First-principles data

At the DFT (r2SCAN) level, TaNbSn(100) surface (I4mm, #107) (thickness t = 8.8 Å) shows an average DOS within approximately ±0.2 eV of the Fermi level of 0.662 states/eV per atom. According to r2SCAN+D3(BJ), Nb3Ga2C(001) surface (P4_132, #213) (thickness t = 7.0 Å) has a work function φ of 3.8 eV. At the DFT (r2SCAN) level, a Hf(Zr) center in cubic Laves phase ZrCo2 (substitution level 1/8) shows a unit-cell parameter a of 6.833 Å, an average distance from the impurity site to the 16 nearest atoms of 2.855 Å and a lattice volume change on a per-atom basis of -0.265 %. According to SCAN+rVV10, an In(Zn) center (site 1 of 2) in CrZn6 (I4/mmm, #139) (substitution level 1/24) (remark: doubtful: it includes the strain energy of another functional's geometry) has a substitution energy E_sub of 0.2 eV. At the MACE-MPA-0 (machine-learned potential) level, V9Te5Se3 (P1, #1) shows a Voigt–Reuss–Hill shear modulus of 29.84 GPa, a Young's modulus E in the Hill approximation of 75.13 GPa, a maximum phonon frequency at Γ (simulation cell) of 216.0 cm-1, a ν_VRH of 0.259, a longitudinal sound velocity v_l (polycrystalline) of 3.737 km/s and a polycrystalline transverse sound velocity of 2.132 km/s. At the DFT-PBEsol level, a V(Cd)[0] center (site 2 of 2) in MgCd2Zn4O7 (Cm, #8) (calculated in a cell of 42 atoms) shows a total spin moment per cell of 1.99 μB and a maximum site-projected spin moment of 0.104 μB. At the DFT-PBEsol level, Ra2LuMoO6 (I4/mmm) shows an average DOS within approximately ±0.4 eV of the Fermi level of 0.379 states/eV per atom. According to AM05, a Sn(Mg) center (next to 3 Ni and 5 Rh) in Mg4Rh3Ni (R-3m, #166) (substitution level 1/16) has an average DOS within approximately ±0.4 eV of the Fermi level of 0.529 states/eV per atom. At the hybrid DFT (HSE06) level, K2HTiF7 (P2_1/m, #11) shows a calculated max. energy gap near E_F of 7.293 eV and a calculated gap between the highest occupied and lowest unoccupied levels of 7.293 eV. According to hybrid DFT (HSE06), a Cd(Sb) center in ordered TiP0.5Sb0.5 (P6_3/mmc, #194) (dopant: Cd, 25%) has an average DOS within approximately ±0.4 eV of the Fermi level of 0.402 states/eV per atom. At the DFT (r2SCAN) level, Ra substituting for K in K2Te3 (Pnma) (1 in 16) shows a substitution energy E_sub of -1.2 eV. According to DFT (r2SCAN), Na3Sn2F6Cl (R-3c) has a formation energy of -2.6 eV/atom. At the optB88-vdW level, a Bi(Ge) center in Sc2Ge (P4/nmm, #129) (substitution level 1/8) shows an average DOS within approximately ±0.4 eV of the Fermi level of 0.887 states/eV per atom. According to DFT-PBEsol, TiVC(110) surface (I4_1md, #109) (thickness t = 6.4 Å) has a γ_surf of 2.3 J/m². At the GW (G₀W₀@r2SCAN) level, a N(O) center (next to 2 H) in H2FePO5 (C2/c, #15) (dopant: N, 5%) (remark: not the ground state) shows a calculated max. energy gap near E_F of 1.651 eV and a calculated gap between the highest occupied and lowest unoccupied levels of 1.651 eV. According to DFT (r2SCAN), CsAu2P(010) surface (Cmcm, #63) (thickness t = 21.6 Å) has a calculated E_g^dir of 1.229 eV. At the rev-vdW-DF2 level, a Zn(Ag) center in AgCu3 (P4/mmm, #123) (dopant: Zn, 25%) shows an average DOS within approximately ±0.4 eV of the Fermi level of 0.288 states/eV per atom. According to DFT (LDA), Ca3Ga2O6(101) surface (I4/mmm, #139) (thickness t = 3.7 Å) has a valence band maximum below the vacuum level of 5.9 eV. According to DFT (r2SCAN), an O(i)[0] center in Ac3O4I (P4/mmm, #123) (32-atom cell, μ_i = μ_i(pure element)) has a ΔE_f of 0.4 eV. According to r2SCAN+rVV10, PbCdSe2 (R3m, #160) has a unit-cell parameter a of 4.210 Å and a c-axis length of 23.31 Å. At the DFT (r2SCAN) level, TaNbInC (P-6m2, #187) shows a unit-cell parameter a of 3.168 Å, a c-axis length of 14.44 Å, a density ρ of 10.61 g/cm3, a mean nearest-neighbour distance of 2.393 Å and a min. internuclear distance of 2.174 Å. According to DFT (r2SCAN), CaNi4O8 (R-3m, #166) has a maximum site-projected spin moment of 1.685 μB. At the hybrid DFT (HSE06) level, RbNaO(100) surface (P4/nmm, #129) (thickness t = 6.1 Å) shows a calculated band gap of 1.8 eV. According to OFR2, a S(O) center (next to 1 P) in serrabrancaite (H2MnPO5) (substitution level 1/20) (remark: not the ground state) has a total spin moment per cell of 16 μB and a maximum site-projected spin moment of 3.697 μB. According to PET-MAD-S 1.6 (machine-learned potential), Ba2Sc2Au2Te3Se3 (Pm, #6) has a cell volume per atom of 29 Å^3/atom. According to r2SCAN+rVV10, a Na(Si) center in gamma-Ni2SiO4 (substitution level 1/8) has a total spin moment per cell of 29 μB and a maximum site-projected spin moment of 1.679 μB. At the hybrid DFT (HSE06) level, La8Al2Sb2SeS3 (C2/m, #12) shows a cell volume per atom of 30 Å^3/atom. According to r2SCAN+D3(BJ)-ATM, MgCu2Se2(11-20) surface (R-3m, #166) (thickness t = 7.8 Å) has an electron affinity χ of 3.8 eV. At the DFT-PBEsol level, BaCaZn2Sn2 (Cm) (remark: doubtful: the cell and its end members may not have kept one structure) shows a mixing enthalpy with respect to P63mc CaZnSn and P63mc BaZnSn of 1.633 meV/atom. According to GAM, Ge substituting for O in rhombohedral BaTiO3 (R3m) (1 in 21) has a total spin moment per cell of 2 μB and a maximum site-projected spin moment of 0.681 μB. According to DFT-PBEsol, a P(O) center (site 2 of 3) in ordered Cd0.75Zn0.25O (Pmn2_1, #31) (substitution level 1/16) has a total spin moment per cell of 1.074 μB and a maximum site-projected spin moment of 0.310 μB. At the HISS+SOC level, double perovskite MgLa2ZrO6(010) surface (thickness t = 11.5 Å) shows an electron affinity χ of 1.7 eV.